Calculated properties

Ti4Cd4B7 (P-3m1)
functional: r²SCAN
formation energy from the elements: -0.78 eV atom⁻¹

Ba₃SrAg₈Si₄S₁₆ (F222, #22)
functional: r2SCAN+rVV10
formation energy from the elements: -1.06 eV atom⁻¹

CsNa₂Ba₂H₅I₂ (I4/mmm, #139)
functional: r²SCAN
formation energy from the elements: -0.87 eV atom⁻¹

MgAl₂SiN₄ (I4̄2m, #121)
functional: r²SCAN
formation energy from the elements: -1.46 eV atom⁻¹

La₅Ge₂As₂ (P3̄m1, #164)
functional: r2SCAN+D4
formation energy from the elements: -1.19 eV atom⁻¹

TaS₂Cl₂ (C2/m, #12)
functional: r2SCAN+D4
formation energy from the elements: -1.23 eV atom⁻¹

Zn₁₄AuInS₁₆ (I4̄2m, #121)
functional: r2SCANh
formation energy from the elements: -0.93 eV atom⁻¹

TaPt (P4/mmm)
functional: r²SCAN
formation energy from the elements: -0.69 eV atom⁻¹

Fe26Pt3 (I4/mmm)
functional: r²SCAN
formation energy from the elements: -0.03 eV atom⁻¹

MgPd₄ (I4/m, #87)
functional: r²SCAN
formation energy from the elements: -0.39 eV atom⁻¹

Sr₇Pb₂Ta₂N₆ (C2, #5)
functional: r2SCAN+rVV10
formation energy from the elements: -1.15 eV atom⁻¹

Cr₃Nb₉S₁₆ (C2/m, #12)
functional: r²SCAN
formation energy from the elements: -1.25 eV atom⁻¹

HgTe (P21/m), no spin
functional: r2SCAN+rVV10
formation energy from the elements: -0.10 eV atom⁻¹
lab value: HgTe (cubic, F-43m): formation enthalpy = -32.2 kJ/mol (298 K)

Co3Ni2 (P4132)
functional: r²SCAN
formation energy from the elements: 0.08 eV atom⁻¹

γ-Ca₂SiO₄ (Pnma, #62)
functional: r²SCAN
formation energy from the elements: -3.33 eV atom⁻¹
lab value: formation enthalpy = -554 kcal/mol (γ, 298 K)

SnGeSe₂ (Pmc2₁, #26)
functional: r2SCAN+rVV10
formation energy from the elements: -0.34 eV atom⁻¹